Computed values

| formula | symmetry | functional | absorption edge at α = 10 μm⁻¹ [eV] | spectral reflectance at 589 nm [%] | real part of the complex refractive index at 589 nm | imaginary refractive index (589 nm) | real part of the complex refractive index at 193 nm | imaginary refractive index (193 nm) |
|---|---|---|---|---|---|---|---|---|
| ZnSc2SnO6 | R3 | DFT-HSE06 | 5.856 | 10.13 | 1.934 | 0.000 | 2.490 | 0.287 |